First-principles data

Pt4La3P4 (Immm, No. 71) was studied in r2SCAN, where its electrons per atom (filled shells, La 5d) equals 2.2, its band centre from the Fermi level (filled shells, La 5d) equals -3.11 eV, its electrons per atom (filled shells, La 4f) equals 0.2, its band centre from the Fermi level (filled shells, La 4f) equals -2.42 eV, its electrons per atom (filled shells, Pt 5d) equals 8.9 and its band centre from the Fermi level (filled shells, Pt 5d) equals -3.95 eV.
Within r2SCAN, InCa3N3 (P63/m, No. 176) is found to have a hole mass (in the ab plane) of 3.5 m_e and a hole mass (along c) of 0.66 m_e.
NdKP4O12 (C2/c, No. 15) was studied in r2SCAN, where its nearest neighbours (P–O) equals 1.48 Å, its nearest neighbours (Nd–O) equals 2.43 Å and its nearest neighbours (K–O) equals 2.76 Å.
CoNbTi (Cmcm, No. 63) was studied in r2SCAN, where its absorption of a small sphere in water (400 to 700 nm) equals 11 μm²/μm³ and its absorption of a small sphere in water (700 to 1350 nm) equals 3.5 μm²/μm³.
Within r²SCAN+rVV10, AgTe5 (Cmcm) is found to have a mean Bader basin volume (Ag) of 20.4 Å³ and a mean Bader basin volume (Te) of 31.2 Å³.
Within r2SCAN, ZnCoFeTi (Pmmm, No. 47) is found to have a mean interband ε2 from 800 to 2500 nm of 41.
Within r²SCAN+rVV10, the 121Sb Mössbauer spectrum of LaGeSb (Cmcm, No. 63) is found to have an isomer shift against InSb (Sb) of -0.97 mm/s, a quadrupole coupling (Sb) of 17.54 mm/s, a field gradient Vzz (Sb) of -40.0 ×10²¹ V/m² and a field gradient's asymmetry (Sb) of 0.15.
Within r²SCAN+rVV10, ScK3Te3 (C2/m, No. 12) is found to have an electrons per atom (filled shells, K 3p) of 6.0, a band centre from the valence band top (filled shells, K 3p) of -13.59 eV, an electrons per atom (filled shells, Sc 3d) of 1.7, an electrons per atom (filled shells, Te 5s) of 1.8, a band centre from the valence band top (filled shells, Te 5s) of -9.48 eV and an electrons per atom (filled shells, Te 5p) of 5.0.
Within r2SCAN, Rb2PO3 (C2/m, No. 12) is found to have a distance to the next valence band of 0.52 eV.
Within r2SCAN, Zn2Au2Y3Si4 (Immm, No. 71) is found to have a nearest neighbours (Zn–Si) of 2.32 Å, a nearest neighbours (Si–Si) of 2.33 Å, a nearest neighbours (Au–Si) of 2.53 Å, a nearest neighbours (Y–Zn) of 3.09 Å and a nearest neighbours (Y–Si) of 3.12 Å.
Within r2SCAN, cubic Laves phase Ir2Gd is found to have a reflectance (450 nm) of 66 %, a reflectance (550 nm) of 66 %, a reflectance (633 nm) of 67 % and a reflectance (650 nm) of 68 %.
Ba4Mn3ScO12 (R-3m) was studied in HSE06, where its computed least direct gap equals 0.39 eV.
Within r2SCAN, UAgBa2O6 (C2/m, No. 12) is found to have a nearest neighbours (U–O) of 2.00 Å, a nearest neighbours (Ag–O) of 2.17 Å and a nearest neighbours (Ba–O) of 2.66 Å.
Within HSE06, AgYSe2 (Cm, No. 8) is found to have a computed least direct gap of 2.38 eV and a computed band gap with spin-orbit coupling of 1.49 eV.
MnSc2GeSi (C2/m, No. 12) was studied in r2SCAN, where its mean Bader basin volume (Sc) equals 11.9 Å³, its mean Bader basin volume (Mn) equals 15.7 Å³, its mean Bader basin volume (Ge) equals 27.3 Å³ and its mean Bader basin volume (Si) equals 20.8 Å³.
La3CoSn7 (Amm2) was studied in r2SCAN, where its field gradient Vzz (Co) equals 1.60 ×10²¹ V/m², its field gradient's asymmetry (Co) equals 0.68, its quadrupole coupling size (Co) equals 16.2 MHz and its highest NQR line (Co) equals 3.31 MHz.